Calculated properties

triclinic Chevrel phase Mo₆EuS₈, (001) slab, terminated by half a layer of Eu, with S beneath; r2SCAN meta-GGA; moment within spheres of topmost atoms (Eu) 6.60 μB